unimolecular gas-phase decomposition of Co(CO)2(NO)(PH3) to Co(CO)(NO)(PH3) + CO
functional: r2SCAN-D4//ωB97X-D3(BJ)
remark: not checked against measurements
BDE at 0 K: 2.03 eV

gas-phase dissociation SiMe(OEt)2 → Si(OEt)2 + CH3
functional: ωB97M-V//ωB97X-D3(BJ)
remark: not checked against measurements
BDE at 0 K: 1.57 eV

gas-phase dissociation FeCpH(CO)2 → FeH(CO)2 + Cp
functional: PBE0-D3(BJ)//ωB97X-D3(BJ)
remark: not checked against measurements; the double hybrid and the other functionals disagree; a ground state's spin is unsure
BDE at 0 K: 3.91 eV

gas-phase dissociation GaH(NEtMe) → Ga(NEtMe) + H
functional: PBE0-D3(BJ)//ωB97X-D3(BJ)
remark: not checked against measurements
BDE at 0 K: 1.30 eV

splitting of a free BiI3 molecule into neutral BiI2 and I fragments
functional: ωB97M-V//ωB97X-D3(BJ)
remark: not checked against measurements
BDE at 0 K: 1.78 eV

gas-phase dissociation OiPr → MeCHO + CH3, parent molecule: isopropoxyl radical
functional: B2GP-PLYP-D3(BJ)//ωB97X-D3(BJ)
remark: not checked against measurements
BDE at 0 K: 0.16 eV

gas-phase dissociation PCl2(NHMe) → PCl2 + NHMe
functional: ωB97M-V//ωB97X-D3(BJ)
remark: not checked against measurements
BDE at 0 K: 3.36 eV

splitting of a free TaF4(OH) molecule into neutral TaF3(OH) and F fragments
functional: PBE0-D3(BJ)//ωB97X-D3(BJ)
remark: not checked against measurements
BDE at 0 K: 5.90 eV

unimolecular gas-phase decomposition of RhCl(NH2) to RhCl + NH2
functional: r2SCAN-D4//ωB97X-D3(BJ)
remark: not checked against measurements; a ground state's spin is unsure
BDE at 0 K: 2.59 eV

splitting of a free H2NCH2CH2NH2 molecule into neutral NH2CH2CH2NH and H fragments, parent molecule: ethylenediamine
functional: CCSD(T)//ωB97X-D3(BJ)
remark: not checked against measurements
BDE at 0 K: 4.21 eV

the gas-phase dissociation AlMe3(PH3) → AlMe2(PH3) + CH3
functional: CCSD(T)//ωB97X-D3(BJ)
remark: not checked against measurements
BDE at 0 K: 3.55 eV

splitting of a free PtBr(CO) molecule into neutral Pt(CO) and Br fragments
functional: r2SCAN-D4//ωB97X-D3(BJ)
remark: not checked against measurements
BDE at 0 K: 2.69 eV

gas-phase dissociation TiCp2Cl → TiCpCl + Cp
functional: PBE0-D3(BJ)//ωB97X-D3(BJ)
remark: not checked against measurements
BDE at 0 K: 3.57 eV

splitting of a free ReCl4 molecule into neutral ReCl3 and Cl fragments
functional: PBE0-D3(BJ)//ωB97X-D3(BJ)
remark: not checked against measurements
BDE at 0 K: 3.28 eV

unimolecular gas-phase decomposition of W(CO)5(PH3) to W(CO)4(PH3) + CO
functional: PBE0-D3(BJ)//ωB97X-D3(BJ)
remark: not checked against measurements
BDE at 0 K: 2.09 eV

the gas-phase dissociation GeF2Br2 → GeF2Br + Br
functional: r2SCAN-D4//ωB97X-D3(BJ)
remark: not checked against measurements
BDE at 0 K: 3.23 eV